Calculated properties

Sc at a Σ = 11 (332)[1-10] symmetric tilt GB in body-centred cubic Mo, one solute per 0.93 nm² of boundary area | r2SCAN meta-GGA (remark: this method missed its lab check) | segregation energy at the most stable site, relative to a substitutional site in bulk Mo (negative = favorable segregation): -0.55 eV